DFT results

1. AlN(0001) surface terminated by NH2 on three quarters of the top Al and by NH3 on the remaining quarter, MoO2Br2 adsorbed, simulation cell cross-section 1.00 nm²: ωB97M-V//r2SCAN+rVV10 (remark: not checked against measurements; includes a surface proton's move; the polar slab has an unscreened field) ΔE_ads for the molecularly adsorbed state (negative = stable) -0.69 eV
2. Si(100)-(2×1) surface made up of H–Si–Si–NH2 dimers with all NH2 groups on one side of the row, band of the Si-H stretch of SiH bonded to three Si (one mode per cell) at the reacting site after the step N-H* + SiMe3(NMe2) → N-SiMe3* + HNMe2, supercell cross-section 1.2 nm²: DFT (PBEsol) (remark: the product may have lower forms) ω_harm 2082 cm^-1